Simulation summary

the study of a molecule's splitting in DFT (r²SCAN, on a path from the gas that only a learned potential relaxed) gives an YHf2N3(10-12) slab (P-3m1, no. 164) (remark: on (10−12)) a H2O dissociation barrier starting from the gas-phase molecule at the r2SCAN level of 0.00 eV.
r2SCAN meta-GGA predicts that TaMo8 (I4/mmm, no. 139) has a crystallographic density D_x of 11.02 g cm⁻³, an energy relative to the most stable decomposition products of 3 meV per atom, an energy of cohesion of 5.95 eV per atom and a density of states at the Fermi level of 0.44 per eV per atom.
In experiments on Tl (phase not stated), the mean surface energy is 0.56 J/m² (553 K). r²SCAN+rVV10 predicts that a hcp Tl(20-21) slab has a surface energy of 0.52 J m⁻².
r2SCAN meta-GGA predicts that an YRh5(10-10) slab (P6/mmm, no. 191) has a surface energy of 1.92 J m⁻².